Q: What does ωB97X-D3(BJ) give for the gas-phase insertion TaH3Cp2 + GeH2 → TaH2(GeH3)Cp2?
A: The bond length r(Ta–H) (reactant 1, reacting bond) is 1.77 angstrom, the Mayer bond index for the Ta-H bond that reacts in the first reactant is 0.92 and the q_Hirshfeld(Ta) in the first reactant is 0.25 e.

Task: estimate the ωB97X-D3(BJ) result for the product complex of the gas-phase protolysis TaH2Cp2Cl + HCl → TaHCp2Cl2 + H2 (spin multiplicity 1).
Answer: Ta–H distance (bond broken in the reaction) 4.57 angstrom, Ta–H Mayer BO (bond cleaved in the reaction) 0.00, H–Cl distance (bond broken in the reaction) 3.10 angstrom, H–Cl Mayer BO (bond cleaved in the reaction) 0.00, Ta–Cl distance (bond formed in the reaction) 2.46 angstrom and Mayer bond order (MBO) of the Ta–Cl bond created during the reaction 0.96

Task: estimate the ωB97X-D3(BJ) result for TaH3(CH3O)2 + H2 → TaH4(CH3O) + CH3OH (gas-phase protonolysis).
Answer: r_Ta–H (new bond in product 1) 1.75 angstrom, Mayer bond order of the new Ta-H bond in the first product 0.97, first product's Hirshfeld charge on tantalum 0.60 e, interatomic distance R(H-O) of the newly created bond in the second product 0.96 angstrom and second-product Mayer bond order for the newly created H–O bond 0.98